{"compound": "spinel CuRh2Se4", "system": "under 10 GPa pressure", "method": "r²SCAN", "density of electronic states g(E) within roughly 0.4 eV on either side of the Fermi level [states/eV per atom]": 0.409}
{"compound": "Ge1 Si7 Ti8", "space_group": "P2/m, monoclinic", "method": "GGA-PBE", "density of electronic states g(E) within roughly 0.4 eV on either side of the Fermi level [states/eV per atom]": 0.609}
{"compound": "In5Au2Sb7", "space_group": "R3m", "system": "on the lattice of In5Ga2Sb7", "method": "GGA-PBEsol", "density of electronic states g(E) within roughly 0.4 eV on either side of the Fermi level [states/eV per atom]": 0.316}
{"compound": "Mn1 Pt1 Te2", "space_group": "P-3m1, trigonal", "method": "DFT-LDA", "density of electronic states g(E) within roughly 0.4 eV on either side of the Fermi level [states/eV per atom]": 0.789, "largest local spin magnetic moment μ_spin [μ_B]": 2.851}
{"compound": "δ3-MoN", "system": "biaxially strained by -1% in the (0001) plane", "method": "GGA-PBEsol", "density of electronic states g(E) within roughly 0.4 eV on either side of the Fermi level [states/eV per atom]": 0.410, "ΔE vs. the undeformed cell [meV atom⁻¹]": 4.070, "average of the two in-plane principal stresses (tension taken as positive) [GPa]": -6.693}
{"compound": "Hf3 N7 Zr4", "space_group": "Immm, orthorhombic", "method": "DFT-LDA", "density of electronic states g(E) within roughly 0.4 eV on either side of the Fermi level [states/eV per atom]": 0.317}
{"compound": "La2 O9 V2", "space_group": "C2/m, monoclinic", "system": "under 10 GPa pressure", "method": "GGA-PBE", "density of electronic states g(E) within roughly 0.4 eV on either side of the Fermi level [states/eV per atom]": 0.104}
{"compound": "C1 N2 Ta3", "space_group": "Amm2, orthorhombic", "method": "GGA-PBEsol", "density of electronic states g(E) within roughly 0.4 eV on either side of the Fermi level [states/eV per atom]": 0.229}
{"compound": "simple cubic Bi", "method": "DFT-LDA", "density of electronic states g(E) within roughly 0.4 eV on either side of the Fermi level [states/eV per atom]": 0.640}
{"compound": "VMoN2", "space_group": "P3m1", "system": "P3m1 order with 12% unlike pairs", "method": "r²SCAN", "density of electronic states g(E) within roughly 0.4 eV on either side of the Fermi level [states/eV per atom]": 0.378}
{"compound": "C1 Si3", "space_group": "P3m1, trigonal", "method": "GFN1-xTB (tight binding)", "density of electronic states g(E) within roughly 0.4 eV on either side of the Fermi level [states/eV per atom]": 0.113}
{"compound": "Ge1 Pt2", "space_group": "Pnma, orthorhombic", "method": "GGA-PBE", "density of electronic states g(E) within roughly 0.4 eV on either side of the Fermi level [states/eV per atom]": 0.240}